gaseous [LiH]2 (name: lithium hydride dimer) was studied in ωB97M-V//ωB97X-D3(BJ), where its H 1s contribution to the orbital from which the electron is removed in vertical ionisation equals 95 %, its proportion of the orbital vacated on vertical ionisation lying outside the occupied shells of the free atoms equals 5 % and its RMS radius of the vertically ionized orbital equals 1.8 Å.

the transition state of the gas-phase reaction MoOCl4 + Si(OH)(CH3)(OSiH3)2 → MoO(OSi(CH3)(OSiH3)2)Cl3 + HCl (singlet path; second reactant: a molecular model of a silanol beside a methyl; surface modeled: a low-k organosilicate) was studied in ωB97X-D3(BJ), where its length of the breaking Mo–Cl bond equals 2.75 Å, its Mo-Cl Mayer bond order (breaking bond) equals 0.53, its length of the breaking H–O bond equals 1.22 Å, its H-O Mayer bond order (breaking bond) equals 0.38, its Mo···O separation in the nascent bond equals 2.00 Å and its Mayer bond index for the forming Mo-O bond equals 0.62.

the reaction Rh(MeCp)(chd)* + O* → Rh(MeCp)* + cyclo[CH(O)CHCH2CH2CHCH]* on Rh(211) (chd: 1,3-cyclohexadiene) was studied in harmonic transition-state theory on r2SCAN+rVV10//rev-vdW-DF2 (remark: the same calculation in rev-vdW-DF2 missed its lab check on barriers; the energy of spin polarization is rev-vdW-DF2's; the barrier may be too low, as DFT didn't follow the whole path; a lower minimum lies just before the saddle; DFT didn't follow the whole path; the slab's lower magnetic state isn't used), where its log10 of the forward rate coefficient in s⁻¹ per surface site at 200 °C, for unit coverages of the reactants equals -3.7, its log10 of the forward rate coefficient in s⁻¹ per surface site at 300 °C, for unit coverages of the reactants equals -0.9 and its log10 of the forward rate coefficient in s⁻¹ per surface site at 400 °C, for unit coverages of the reactants equals 1.2.

an O vacancy holding one H in amorphous In-Ga oxide (In:Ga = 2:1) (mean over 5 sites with 4 In around the site, Fermi level at the conduction band minimum, against ½O2 and ½H2) was studied in DFT-HSE06 (remark: a learned potential made the glass; not checked against measurements), where its E_form, charge state +1 equals 2.73 eV.

Within HSE06-D3(BJ)//r2SCAN+rVV10 with a CCSD(T) cluster correction, the etch step (*O)3SiF + CHF3(g) → (*O)2SiF2 + *OCHF2 (CHF3 breaking the Si-O back bond) on amorphous SiO2 with a surface OH density of 4.1 nm⁻² (at the Si that starts bonded to F at 1.58, O at 1.60, O at 1.61 and O at 1.63 Å, whose 1.63 Å bond breaks, 1.45 nm² cell) (remark: not checked against measurements; one patch of a glass that a learned potential made; one site of one small amorphous model; the reference surface relaxed to a lower form; the surface is metastable, as it has a lower form) is found to have an initial-state adsorption energy Ead (negative for binding) of -0.30 eV and an E(product) − E(separated reactants) of -1.37 eV.

monoclinic Rh2Ga9 (Pc, no. 7) (r2SCAN structure, axes b < a < c) was studied in r2SCAN with spin–orbit coupling, where its ρ0λ from the directionally averaged conductivity in the constant-mean-free-path approximation equals 30.7 ×10⁻¹⁶ Ω m².

Trihydrido(trimethylamine)aluminium adsorbed on a-Si3N4 surface bearing 4.3 NH2 groups and 4.3 NH groups per nm² (1.16 nm² cell, gas at 10 Pa) was studied in transition-state theory on HSE06-D3(BJ)//r2SCAN+rVV10 (remark: not checked against measurements; one patch of a glass that a learned potential made; the slab has a lower form), where its common logarithm of the fraction of sites occupied by the intact molecule at equilibrium at 250 °C, disregarding reactions equals -2.6.

oxygen vacancy near the a-Al2O3/a-InGa3Zn2O8 interface (3.2 Å into the amorphous Al2O3 from interface 1, at a site bonded to 4 Al) was studied in TASK (remark: one site in one model; shallow levels aren't counted; a lower structure may be missing), where its thermodynamically stable charge state for all Fermi levels in the gap of amorphous InGa3Zn2O8 equals 2 e.

Within r2SCAN+rVV10, the band of the rock of CH3 bonded to C (mixed with the rock of CH2 bonded to two C; rock of CH2 bonded to C and Si; the lower in wavenumber of 2 such; one mode per cell) at the reacting site after the step Si-H* + Si(nPr)(OMe)3 → Si-Si(nPr)(OMe)2* + MeOH on H/Si(100)-(2×1) at 1 ML coverage (one H on each dimerized Si) (1.2 nm² cell) (remark: the product may have lower forms) is found to have a band position (harmonic approximation) of 794 1/cm.

a single Ir adatom at an A step (with a square microfacet) of Cu(111) was studied in transition-state theory on r2SCAN+rVV10 (remark: this method missed its lab check on barriers; the adatom is metastable, as it's lower once it enters or rearranges the surface), where its jump rate per path parallel to the step at its foot, 25 °C equals 82 s⁻¹, its jump rate per path parallel to the step at its foot, 100 °C equals 11000 s⁻¹, its jump rate per path parallel to the step at its foot, 250 °C equals 2.8e+06 s⁻¹ and its jump rate per path parallel to the step at its foot, 400 °C equals 6.1e+07 s⁻¹.

Within RPBE on r2SCAN geometries, glide by [001] on the (110) slip plane of cubic NiAl (Pm-3m, no. 221) (under 3% compressive strain along the plane's normal, counting the work against that constant stress) (remark: not checked against measurements) is found to have a γ_usf, relaxed parallel as well as perpendicular to the slip plane of 816 mJ/m².

A C atom (bonded to 2 H, C and I) of intact adsorbed EtI on adsorbate-free Mo(110) (coverage 0.89 per nm²) was studied in RPBE ΔSCF on r2SCAN+rVV10 geometries (remark: its lab check passed, but had no case like this; at best metastable, as a reacted form is lower), where its C 1s core-electron binding energy (CEBE) from EF on a scale anchored to one measured line equals 283.78 eV.